1. LaTh2As3 (C2/m): r2SCAN+rVV10 magnetic moment per atom 0.0 μB/atom